DFT results

Calculations on ordered Cd0.75Hg0.25Te (space group R3m) with AM05 (remark: doubtful: it includes the strain energy of another functional's geometry) yield a formation energy per atom of -0.35 eV/atom.